RhCo (C2/m), (001) surface plane, 3.9 Å film; PBEsol; γ_surf: 2.61 J/m2
LiGaSe2 (R3m), (11-20) surface, 4.1 Å film; optB88-vdW (remark: doubtful: it includes the strain energy of another functional's geometry); γ_surf: 0.36 J/m2
rock-salt TiN, (001) surface plane, 6.4 Å film; PW91 (remark: doubtful: it includes the strain energy of another functional's geometry); γ_surf: 1.25 J/m2
TiTaC2 (R-3m), (11-20) surface plane, 6.2 Å film; PBEsol; γ_surf: 3.89 J/m2
cubic InN, (110) surface plane, 8.8 Å film; PBE+D3(BJ) (remark: doubtful: it includes the strain energy of another functional's geometry); γ_surf: 1.62 J/m2
wurtzite AlN (P6_3mc), (10-10) surface plane, 13.5 Å film; PET-OMAD-S (machine-learned potential); γ_surf: 2.25 J/m2
PdAg3 (Pnnm), (100) surface plane, 10.0 Å film; PET-MAD-S 1.6 (machine-learned potential); γ_surf: 1.10 J/m2
face-centered cubic Ni, (001) surface plane, 8.7 Å film; PBEsol; γ_surf: 2.63 J/m2 [experiment: Ni (Fm-3m): mean surface energy 1.9 J/m² (at high temperature, weighted wire creep)]
rock-salt LaSe, (001) surface plane, 12.2 Å film; PET-OMAD-S (machine-learned potential); γ_surf: 0.45 J/m2
TiSiO4 (Cmmm), (100) surface plane, 6.2 Å film; MACE-MPA-0 (machine-learned potential); γ_surf: 0.38 J/m2
CsCl-type MgAu, (110) surface plane, 11.5 Å film; PBEsol; γ_surf: 0.96 J/m2
PdTe2 (P-3m1), (10-10) surface plane, 14.0 Å film; PBEsol; γ_surf: 0.58 J/m2
Ta2Ga3 (P4/m), (100) surface plane, 15.8 Å film; PET-MAD-S 1.6 (machine-learned potential); γ_surf: 1.98 J/m2
Ta2NbSi6 (C222), (001) surface plane, 19.8 Å film; MACE-MPA-0 (machine-learned potential); γ_surf: 1.94 J/m2
FeSi-type CoSi, (001) surface plane, 11.1 Å film; optB86b-vdW (remark: doubtful: it includes the strain energy of another functional's geometry); γ_surf: 2.28 J/m2
SrIn2Al2 (Imm2), (100) surface plane, 4.7 Å film; PBE; γ_surf: 0.62 J/m2